compound, system, theory, remark, M_tot (spin) for charge state +1 [Bohr magnetons], "d(H–Si), shortest bond of the H atom, q = +1 [Å]", "Q(H) from IAO analysis, charge state +1 [e]"
Si vacancy with added H near the interface of SiO2 on Si(001) (model 2), 2.7 Å into the Si from interface 1, DFT-HSE06, one site in one model, 0.00, 1.506, -0.10